First-principles data

r²SCAN+rVV10 predicts that a free-standing (110) film of 6 cation layers cut from rutile (P42/mnm) GeO2 (2×1 cell, bare, doped with 2 Y for Ge and 1 O vacancy per 36 Å² cell, dopants in the second cation layer) (remark: not checked against measurements) has a mean effective coordination number of Y of 6.05, a mean bond length of Y of 2.264 Å, a mean Bader charge of Y of 2.26 e, a shortest distance from Y to Y of 3.56 Å, a shortest distance from Y to O vacancy of 1.23 Å and a mean change in the bond vectors far from the dopants of 0.01 Å.
RPBE//r²SCAN+rVV10 predicts that the reaction F(g) → F(surface) on Pd(111) + 15.3 F/nm² (adsorbed on the bare surface) (0.79 nm² cell) (remark: r2SCAN+rVV10 missed its lab check; a rebuilt layer, which a real surface needn't reach; its electronic state is in doubt; r2SCAN+rVV10's magnetism here may be an artefact) has a mean reaction energy (from zero up to this coverage) of -2.66 eV.
r²SCAN+rVV10 predicts that tetragonal (P42/nmc) Hf0.5Zr0.5O2 with Se on 1.56% of the anion sites (stress-free, one quasi-random Hf16Zr16O63Se cell) (remark: the tetragonal cell is distorted, and is tetragonal only on average) has a density of 8.199 g/cm³ and an effective polar phonon frequency of 170 cm-1.
rev-vdW-DF2 predicts that the band of the symmetric Rh-Al stretch of Al bonded to two C and three Rh (mixed with the motion of the slab's own bonds; one mode per cell) at the reacting site after the step AlMe3 → AlMe2* + Me* on bare (111)-oriented Rh (1.0 nm² cell) (remark: such values missed their lab check in r2SCAN+rVV10; the product may have lower forms) has a harmonic wavenumber of 304 cm-1.
G0W0@ωB97X-D3(BJ)//ωB97X-D3(BJ) gives gaseous FSO3H (name: fluorosulfonic acid) a binding energy of occupied level 1 (counted from the highest, with levels of like energy grouped) of 13.1 eV, a binding energy of occupied level 2 (counted from the highest, with levels of like energy grouped) of 13.5 eV, a binding energy of occupied level 3 (counted from the highest, with levels of like energy grouped) of 14.0 eV, a binding energy of occupied level 4 (counted from the highest, with levels of like energy grouped) of 14.8 eV, a binding energy of occupied level 5 (counted from the highest, with levels of like energy grouped) of 15.6 eV and a binding energy of occupied level 6 (counted from the highest, with levels of like energy grouped) of 16.3 eV.
harmonic transition-state theory on optB88-vdW//rev-vdW-DF2 predicts that the reaction RuCp2* + O* → Ru(cyclo[CCHCHCHCH])(Cp)* + OH* on Ru(10-15) precovered with 8.9 O per nm² (1.69 nm² cell) (remark: the same calculation in rev-vdW-DF2 missed its lab check on clean surfaces' barriers; the layer rearranges into a higher form than its reference, and a lower one may exist; an adsorbate's ring lies on the surface, and has nearly left its metal; the layer rearranges into a lower form than its reference; the layer has a lower arrangement that the search missed; the barrier may be far too high, as the path may not begin at the reactant's lowest pose; the search may have missed a lower arrangement of the layer; may be too fast, as any rise to the separated fragments isn't counted) has a log10 of the forward rate constant in s⁻¹ (200 °C, per site at unit coverages) of -3.1, a log10 of the forward rate constant in s⁻¹ (300 °C, per site at unit coverages) of -0.3 and a log10 of the forward rate constant in s⁻¹ (400 °C, per site at unit coverages) of 1.6.
ωB97M-V/C-PCM//B3LYP-D4 gives Si–N bond cleavage by HF together with H3O⁺ in the silicon nitride cluster model Si(NH2)3-NHSi(OH)3 in aqueous solution (3 further explicit waters, etchant at 1 mol/L, its parts already together, associative path) (remark: this method missed its lab check) a Gibbs energy of the fifth transition state relative to the separated reactants (H transfer, 25 °C) of -124.0 kJ/mol, a Gibbs energy of the fifth intermediate relative to the separated reactants (adduct, 25 °C) of -155.3 kJ/mol, a Gibbs energy of the sixth intermediate relative to the separated reactants (adduct, 25 °C) of -130.7 kJ/mol and a Gibbs energy of the seventh transition state relative to the separated reactants (Si-N breaks, 25 °C) of -107.0 kJ/mol.
GGA-PBEsol predicts that the band of the O-H stretch of hydrogen-bonded OH bonded to Si (the highest in wavenumber of 3 such; one mode per cell) at the reacting site after the step O-H* + SiMe3(OMe) → O-SiMe2(OMe)* + CH4 on amorphous SiO2 with 4.1 OH/nm² (1.5 nm² cell) (remark: one small patch, and a learned potential made the glass; the product may have lower forms) has a mean length of the stretching bonds of 1.003 Å.
ωB97X-D3(BJ) gives the gas-phase protolysis Sc(acac)3 + HCl → Sc(acac)2Cl + Hacac (Hacac: acetylacetone (enol), acac: acetylacetonate) an activation entropy at 298 K and 1 bar (from separated reactants, singlet path) of -162.2 J/(mol K) and a zero-point contribution to the activation enthalpy (from separated reactants, singlet path) of 5.0 kJ/mol.
r²SCAN gives an O atom (bonded to 3 In; 3.09 Å from the defect) at interstitial H (charge -1; as a hydroxyl; nearest metals Ga at 2.4 Å, Ga at 2.6 Å, Ga at 2.6 Å, In at 2.7 Å and In at 3.4 Å) in a-InGaO (In:Ga = 1:1) (remark: such values missed their lab check; a learned potential made the glass; metals trap two of the electrons, and in HSE06 such forms are almost never as stable as charge +1) a quadrupole coupling C_Q of ¹⁷O of 4.16 MHz and a field-gradient asymmetry η of 0.64.
ωB97M-V/SMD//B3LYP-D4 predicts that aqueous Hf-O scission with F⁻ as the etching species (Hf(OH)3-OHf(OH)3 cluster for HfO2) (2 further explicit waters, etchant at 1 mol/L, a path on which the metal first binds the new group) (remark: this method missed its lab check; includes the metal's uptake of water; the metal may hold too few waters; forms with a further bridge, which can be much lower, were left out) has an electronic energy of the product complex relative to the separated reactants of -138.6 kJ/mol.
harmonic transition-state theory on optB88-vdW//rev-vdW-DF2 gives the reaction Pt(CH3)2(Cp)* → Pt(CH3)2* + (Cp)* on Pt(111) (remark: the same calculation in rev-vdW-DF2 missed its lab check on barriers; an adsorbate's ring lies on the surface, and has nearly left its metal) a log10 of the forward rate constant in s⁻¹ (200 °C) of 10.5, a log10 of the forward rate constant in s⁻¹ (300 °C) of 11.1 and a log10 of the forward rate constant in s⁻¹ (400 °C) of 11.5.
rev-vdW-DF2 gives the reaction AlH(CH3)2* → AlH(CH3)* + CH3* on Al-terminated RuAl(100) precovered with 1.9 dmbd per nm² (1.61 nm² cell, dmbd: 2,3-dimethylbutadiene) (remark: this method puts whole depositions too far uphill; the program warned about an electronic state) a reaction energy (each species adsorbed separately) of 0.02 eV.
r²SCAN+rVV10//rev-vdW-DF2 gives an adlayer of MoCp on Si-terminated Mo5Si3(110) (1.01 nm² cell) (remark: not checked against measurements; at best metastable in rev-vdW-DF2; a forced packing, past saturation; the program warned about an electronic state) a mean formation energy per adsorbate (6.0 per nm², against Mo(s), CH4(g) and H2(g)) of 7.05 eV.
GGA-PBEsol gives the band of the Ge-P stretch of PH2 bonded to Ge (one mode per cell) at the reacting site after the step PH3(g) → PH2* + H* (at the two atoms of one dimer (bare Ge and bare Ge)) on clean (2 × 1) Si(001) surface (2.4 nm² cell) (remark: not checked against measurements; the product may have lower forms) an infrared intensity (per cell, field normal to the surface) of 0.8 km/mol.
TASK gives S_Si–H near the interface of HfO2/SiO2 on Si0.75Ge0.25(001) biaxially strained to Si (2.5 Å into the Si0.75Ge0.25 from interface 1, the upper (001) face of Si0.75Ge0.25 against SiO2) (remark: one site in one model; shallow levels aren't counted; includes a wider rearrangement of the stack) a stable charge with the Fermi level at the VBM of Si0.75Ge0.25 of 1 e and a stable charge with the Fermi level at the CBM of Si0.75Ge0.25 of -1 e.
HSE06 predicts that a Nb–O defect pair (Nb_Hf–O_i) in monoclinic HfO2 (P2_1/c) (charge -2, spin 1/2, about C1 symmetry, nucleus: O with 1 Nb at 2.03 Å, 3 Hf at 2.11 to 2.82 Å and 1 O at 2.31 Å, 2.03 Å from the atom with the most spin) has a principal ¹⁷O hyperfine value (smallest in size) of 4.09 MHz, a principal ¹⁷O hyperfine value (middle in size) of 5.91 MHz, a principal ¹⁷O hyperfine value (largest in size) of -7.07 MHz and a core-polarization part of the isotropic ¹⁷O hyperfine coupling of 1.16 MHz.
HSE06 gives O vacancy with added S near the amorphous La2O3/amorphous SiO2 interface (1.8 Å into the amorphous La2O3 from interface 1) (remark: one site in one model; the defect moves or rebonds away from this site; its depth differs with its charge) a net spin moment (charge state +5) of 1 μB, a length of the S atom's shortest bond, to O (charge state +5) of 1.506 Å, an intrinsic atomic orbital (IAO) charge of the S atom (charge state +5) of 1.71 e and a largest Hirshfeld spin of one atom, on La (charge state +5) of 0.20 μB.
optB88-vdW//rev-vdW-DF2 predicts that the reaction Si2Cl6* → 2 SiCl3* on Mo/Si-terminated tetragonal MoSi2(110) (remark: not checked against measurements) has a reaction energy (each species adsorbed separately) of -1.05 eV.
r²SCAN+rVV10 gives (Sr, Hf) co-doped layered hexagonal GaN with 4.17% Sr and 4.17% Hf on the cation sites, layers held flat (stress-free, one quasi-random Ga44Sr2Hf2N48 cell) (remark: the same calculation in HSE06 missed its lab check) a computed band gap (counting any defect levels) of 1.73 eV.
LAK on r²SCAN geometries predicts that an O atom (bonded to 1 Ga and 3 Zn; 3.81 Å from the defect) at interstitial H (charge -1; as H on metal; nearest metals Zn at 1.6 Å, Zn at 1.8 Å, Zn at 3.0 Å, Zn at 3.0 Å and Zn at 3.2 Å) in a-GaZnO (Ga:Zn = 1:5) (remark: such values missed their lab check; a learned potential made the glass; usually not the lowest form at this charge) has a quadrupole coupling C_Q of ¹⁷O of -2.37 MHz.
HSE06 predicts that Mn on Al's site in wurtzite AlN (P63mc) (charge +1, spin 3/2, about Cs symmetry, nucleus: Al with 4 N at 1.87 to 1.94 Å, 3.11 Å from the atom with the most spin, mean of 2 alike) (remark: the isotropic part lacks core polarization) has a principal ²⁷Al hyperfine value (smallest in size) of 5.38 MHz, a principal ²⁷Al hyperfine value (middle in size) of 5.66 MHz and a principal ²⁷Al hyperfine value (largest in size) of 8.26 MHz.
HSE06 on r²SCAN geometries gives an O atom (bonded to 3 In at 2.08 to 2.11 Å) in a-InZnO (In:Zn = 5:1) (defect-free, quenched sample 4) (remark: such values missed their lab check; a learned potential made the glass) a quadrupole coupling C_Q of ¹⁷O of 4.10 MHz.
r²SCAN on HSE06 geometries predicts that interstitial Ni in α-Al2O3 (R-3c) (charge -1, spin 1/2, about C1 symmetry, nucleus: Al with 5 O at 1.79 to 2.15 Å and 1 Ni at 2.18 Å, 2.18 Å from the atom with the most spin) (remark: this charge is never the stable one; the isotropic part lacks core polarization) has an isotropic ²⁷Al hyperfine coupling a of 108 MHz and an axial ²⁷Al hyperfine coupling b (A∥ = a + 2b) of 3.03 MHz.